Computed values

Si0.5Ge0.5(100)-(2×1):H surface (one H per dimer atom), reaction Si-H* + GaMe3 → Si-GaMe2* + CH4 (ligand exchange on a hydrogen-ended surface), cell cross-section 1.22 nm² parallel to the surface | transition-state theory on ωB97M-V//r2SCAN+rVV10 with a CCSD(T) cluster correction (remark: not checked against measurements; one random arrangement of the alloy) | log10 of the rate constant of crossing the barrier in s⁻¹ (from the adsorbed state, 300 °C) 0.7 | log10 of the rate constant of crossing the barrier in s⁻¹ (from the adsorbed state, 400 °C) 2.4